{"compound": "amorphous sp²-bonded BN", "system": "reaction B-N + H2S → B-SH + H-N of one molecule with one B-N bond, at one 1.51 Å bond picked as typical, with the attacked B bonded to 3 N, and the leaving N to 3 B at angles of 102° and 125° to the bond, in the product", "method": "r2SCAN+rVV10", "remark": "the glass is a bond-switching model; other bonds change too", "leaving-group distance d(B–N_lg) at the attacked B [Å]": 3.15, "d(B–S) between the attacked atom and the S from the molecule [Å]": 1.87, "distance between the S of the molecule and the transferred H [Å]": 4.32, "distance of the transferred hydrogen atom from the leaving nitrogen atom [Å]": 1.03}